Co (Fm-3m), (001) surface, 20.8 Å film; GGA-PBEsol; magnetic moment 1.62 μB/atom